r2SCAN+rVV10 predicts that a 6-atom Rh cluster on bare rutile TiO2(110) (lowest form found, unreacted with the surface) (remark: this method missed its lab check; depends on the slab's thickness) has a binding energy per atom against isolated adatoms (positive if bound) of 1.21 eV, an energy per atom relative to the bulk metal of 1.93 eV, a binding energy per atom against free atoms (positive if bound) of 3.86 eV, an energy to split into adsorbed clusters of 4 and 2 atoms of 1.89 eV and an energy to split into adsorbed clusters of 3 and 3 atoms of 2.35 eV.
TASK on r2SCAN geometries predicts that Si3Ge:Bi (P-4m2, [Bi] = 2.5×10²⁰ cm⁻³, 2.08% of Ge sites) (ordered alloy, periodically repeated neutral dopants, lattice constants fixed at the undoped r2SCAN values, no SOC) (remark: not checked against measurements; the sampled k-points may miss some valleys) has a Fermi level above the conduction band edge (undoped host with as many electrons in jellium) of 0.299 eV.